Computed values

formula  case  method  remark  BE(Cl 2p3/2) + Φ(adsorbate-free surface) − BE(Cl 2p3/2, Cl bonded to Sn in SnCl4 gas) [eV]
clean (010)-oriented NiSi surface (Pnma convention, b shorter than a and c)  Cl atom (in Cl2Sn; bonded to Sn, and to 2 Ni of the surface) of reacted SnCl4 (split into Cl2Sn (on Ni and Si) and 2 × Cl (on Si)), areal coverage of 0.89 per square nanometer  PBEsol ΔSCF on r2SCAN+rVV10 geometries  not checked against measurements; the thin slab distorts; the surface is metastable, as it has a lower form; other products may be lower  -3.21